compound  symmetry  system  method  remark  result
AgBSe2  P21  -  r2SCAN+rVV10  -  G 14.6 GPa; tensile modulus 37.0 GPa; ν 0.27; theoretical density 5.37 g/cc; bulk modulus (K) 19.6 GPa; universal anisotropy index A^U 3.3
Al3PtCa2  R-3m  -  DFT (r2SCAN)  metallic, and in good metals electrons carry most of the heat  B/G 1.48; longitudinal sound velocity 5.61 km/s; transverse speed of sound 3.34 km/s; average sound velocity 3.70 km/s; T_D 408 K; glass limit of κ_lat 0.94 W/m·K
Ga3RuMg2  P63/mmc  99Ru Mössbauer spectroscopy  DFT (r2SCAN)  -  Ru isomer shift δ (vs. Ru metal) -0.43 mm/s; Ru quadrupole coupling constant -0.18 mm/s; zz component of the Ru electric-field-gradient tensor in its principal axis system -2.30 ×10²¹ V/m²; electric field gradient asymmetry η at the ruthenium nucleus 0.00
RhMnAs  P-62m  -  DFT (r2SCAN)  -  mean Mn Bader volume 11.3 Å^3; mean Rh Bader volume 16.7 Å^3; mean As Bader volume 17.0 Å^3